First-principles data

DD-r2SCANH predicts that AlGaS2Se (#36) (+0.8% biaxial strain in the (010) plane) has a computed minimum direct energy gap of 3.723 eV.
OFR2 gives P2OS2 (#12) (remark: doubtful) a CBM effective mass of 0.46 m_e.